## ZnGaInO4 (P2/m), sulfur replacing oxygen, Ga and Zn ordered in rows, charge +1, spin 1/2, on the O site with 2 Ga and 2 Zn at a mean 2.03 Å, about Cs symmetry, nucleus: Zn with 4 O at 1.91 to 2.02 Å and 1 S at 2.46 Å, 2.46 Å from the atom with the most spin
PBEsol on HSE06 geometries results
remark: this charge is never the stable one
C_Q(⁶⁷Zn): -6.52 MHz
integrated spin magnetization in the atom's Voronoi volume: 0.057 electrons

## gaseous VI4⁺, singlet, cation of: vanadium tetraiodide
ωB97X-D3(BJ) results
V Hirshfeld charge: 0.13 e
Hirshfeld net atomic charge on each iodine: 0.22 e

## Si vacancy on the Si-terminated (210) surface of CsCl-type RuSi, ideal cut, lowest-energy termination
PBEsol + transition-state theory with r²SCAN vibrations results
remark: the same calculation in r2SCAN missed its lab check on pure metals' adatoms; this ideal face wouldn't be stable in equilibrium
log10 of the surface-defect hopping diffusivity in cm²/s at 300 °C, parallel to [001]: -11.6
log10(δD_s / cm³ s⁻¹) at 100 °C along [001], stoichiometric crystal: -29.3
log10(δD_s / cm³ s⁻¹) at 300 °C along [001], stoichiometric crystal: -22.6
log10(δD_s / cm³ s⁻¹) at 400 °C along [001], stoichiometric crystal: -20.7

## ZrO2 (P42/nmc), tetragonal structure, in tension along [001], other stresses relaxed
DFT-r2SCAN results
remark: past the first instability in r2SCAN
dilatation at 5% applied strain in tension: 4.0 %
dilatation at 7.5% applied strain in tension: 6.1 %
dilatation at 10% applied strain in tension: 8.3 %
dilatation at 12.5% applied strain in tension: 10.4 %
dilatation at 15% applied strain in tension: 12.5 %
dilatation at 17.5% applied strain in tension: 14.7 %

## a-InGaZnO (In:Ga:Zn = 3:1:2), O atom (bonded to 2 In and 1 Ga; 2.81 Å from the defect) at an O vacancy (charge 0; the missing O was bonded to 4 In; nearest metals In at 1.7 Å, In at 2.1 Å, In at 2.2 Å, In at 2.4 Å and Ga at 3.4 Å)
HSE06 on r²SCAN geometries results
remark: such values missed their lab check; a learned potential made the glass; includes a lasting rearrangement of the glass
¹⁷O quadrupolar coupling constant C_Q: 4.40 MHz

## the gas-phase ion-pair formation e⁻ + NtBu → (CH3)2CN⁺ (rearranged) + CH3⁻ + e⁻, parent molecule: tert-butylnitrene
CCSD(T)//ωB97X-D3(BJ) results
remark: not checked against measurements
thermochemical onset at 0 K: 6.95 eV

## amorphous SiC:H dielectric whose H atomic fraction is 42% (represented by Si40C44H60), reaction Si-H + NH3 → Si-NH2 + H2 of one molecule with one Si-H bond, at one 1.48 Å bond picked as typical, with the attacked Si bonded to 1 H, 1 C and 2 Si, and the leaving H to 1 Si
r²SCAN on r²SCAN+rVV10 geometries results
remark: the same calculation in r2SCAN+rVV10 missed its lab check on reaction energies; the glass is a bond-switching model
energy of reaction (referenced to the free gas and pristine glass, with the byproduct desorbed to the gas phase, negative when favorable): 0.45 eV

## GaN (P6_3mc), As_N at an (a+c)-type threading mixed dislocation, Burgers vector 1/3⟨11-23⟩, line along [0001], glide plane (1-100), lowest core structure found, one defect per 10.4 Å of line
DFT-r2SCAN results
shortest interatomic distance to As at the core in charge state 0: 2.02 Å
q_Löwdin(As) at the dislocation core, defect charge q = 0: 0.21 e
distance r from the core center, most stable site, charge state 0: 3.6 Å
ΔV/V (Voronoi) of its most favorable site in the clean core (q = 0): 15.9 %

## amorphous In-Zn-O with In:Zn = 5:1, O atom (bonded to 4 In at 2.18 to 2.26 Å), defect-free, quenched sample 1
LAK on r²SCAN geometries results
remark: such values missed their lab check; a learned potential made the glass
¹⁷O quadrupolar coupling constant C_Q: 1.42 MHz

## gas-phase electron-impact dissociative ionization Ti(NH2) + e⁻ → Ti⁺ + NH2 + 2e⁻
CCSD(T)//ωB97X-D3(BJ) results
remark: not checked against measurements
thermochemical onset at 0 K: 10.34 eV

## O-site vacancy in amorphous quaternary In–Ga–Zn–O, In:Ga:Zn = 4:2:3, 168-atom sample no. 4, Fermi level at the conduction band minimum, against ½O2
HSE06 (relaxed in HSE06) results
remark: a learned potential made the glass; not checked against measurements
sum of the lowest formation energy and the long-range migration barrier, charge +2: 3.26 eV

## the aqueous cleavage of the Al-N bond of Al(OH)2(H2O)-NHAl(OH)2(H2O) (a cluster model of AlN) by NH2OH (by its O), 3 further explicit waters, etchant at 1 mol/L, a path on which the metal first binds the new group
ωB97M-V/C-PCM//B3LYP-D4 results
remark: this method missed its lab check; the metal has fewer neighbors than in many solids, so may react far more easily than its film; the metal may hold too few waters; ωB97M-V's barriers on metals are below measured ones; forms with a further bridge, which can be much lower, were left out
activation free energy at 25 °C (largest rise from the reactants or any earlier minimum): 54.1 kJ mol⁻¹
per-bond log10 TST rate (rate in s⁻¹) for 1 M etchant at T = 25 °C: 3.3